DFT results

formula, symmetry, functional, result
P2S6Sr2, P21/c, DFT (r2SCAN), mean Sr Bader volume 19.1 Å³; mean P Bader volume 10.8 Å³; mean S Bader volume 30.4 Å³
Mg2O8Sn3, P63mc, DFT (r2SCAN), mean Mg Bader volume 5.1 Å³; mean Sn Bader volume 10.1 Å³; mean O Bader volume 14.6 Å³
Cu4MgZn3, P4/mmm, DFT (r2SCAN), mean Mg Bader volume 5.3 Å³; mean Cu Bader volume 14.7 Å³; mean Zn Bader volume 13.3 Å³
AlGa2Pd4Sc, R-3m, DFT (r2SCAN), mean Sc Bader volume 10.0 Å³; mean Pd Bader volume 19.4 Å³; mean Ga Bader volume 13.6 Å³; mean Al Bader volume 6.6 Å³
Mg3Ag2Ga9, Immm, DFT (r2SCAN), mean Mg Bader volume 7.3 Å³; mean Ag Bader volume 20.7 Å³; mean Ga Bader volume 21.0 Å³
Pd3AgAu4, C2/m, DFT (r2SCAN), mean Pd Bader volume 15.7 Å³; mean Ag Bader volume 15.5 Å³; mean Au Bader volume 17.3 Å³
GeRh4Zn3, I4/mmm, DFT (r2SCAN), mean Rh Bader volume 15.9 Å³; mean Zn Bader volume 10.3 Å³; mean Ge Bader volume 12.0 Å³
Na3Np3S8Zr, R-3m, DFT (r2SCAN), mean Na Bader volume 9.5 Å³; mean Np Bader volume 21.1 Å³; mean Zr Bader volume 12.8 Å³; mean S Bader volume 33.0 Å³
Ba2In7Pd, P-4m2, DFT (r2SCAN), mean Ba Bader volume 29.5 Å³; mean Pd Bader volume 27.0 Å³; mean In Bader volume 28.7 Å³
La3Ru2Sn2, Immm, DFT (r2SCAN), mean La Bader volume 25.1 Å³; mean Ru Bader volume 24.9 Å³; mean Sn Bader volume 34.8 Å³
Nb5Rh4Zn, P4/mmm, DFT (r2SCAN), mean Nb Bader volume 14.1 Å³; mean Rh Bader volume 17.6 Å³; mean Zn Bader volume 15.7 Å³
MgO3Pt, Cmcm, DFT (r2SCAN), mean Mg Bader volume 4.9 Å³; mean Pt Bader volume 12.5 Å³; mean O Bader volume 11.1 Å³